Zn2Ni2PdPtO8 (space group P2221) by r2SCAN+U → shear modulus 62 GPa, elastic modulus 167 GPa